Simulation summary

Calculations on Au<sub>2</sub>Tl<sub>2</sub>P<sub>2</sub>Se<sub>6</sub> (C2/m, no. 12) with HSE06+SOC yield an undoped electrical conductivity over relaxation time along the best-conducting direction at 900 K of 0.0010 ×10¹⁸ per Ω m s, an undoped electrical conductivity normalised by relaxation time τ (second principal axis, 900 K) of 0.00055 ×10¹⁸ per Ω m s and a σ<sub>3</sub>/τ (undoped, 900 K) of 0.00041 ×10¹⁸ per Ω m s. Calculations on Sn<sub>2</sub>Zn<sub>2</sub>SbAs<sub>3</sub> (C2, no. 5) with r²SCAN+SOC (remark: The undoped crystal's own electrons and holes change the coefficient by 10 μV/K or more up to 10¹⁸ per cm³ at 300 K, up to 10¹⁹ at 600 K and up to 10¹⁹ at 900 K, and the second set's often at heavier doping and lower temperature too. Those values, of which some even have their sign reversed, hang on the gap, and on giving electrons and holes the same relaxation time. r2SCAN usually makes a gap too narrow. HSE06 gives these bands a gap of 0.46 eV) yield an undoped electrical conductivity over relaxation time along the best-conducting direction at 300 K of 0.13 ×10¹⁸ per Ω m s, an undoped electrical conductivity over relaxation time along the best-conducting direction at 600 K of 0.69 ×10¹⁸ per Ω m s, an undoped electrical conductivity over relaxation time along the best-conducting direction at 900 K of 1.6 ×10¹⁸ per Ω m s, an undoped electrical conductivity normalised by relaxation time τ (second principal axis, 300 K) of 0.093 ×10¹⁸ per Ω m s, an undoped electrical conductivity normalised by relaxation time τ (second principal axis, 600 K) of 0.51 ×10¹⁸ per Ω m s and an undoped electrical conductivity normalised by relaxation time τ (second principal axis, 900 K) of 1.3 ×10¹⁸ per Ω m s.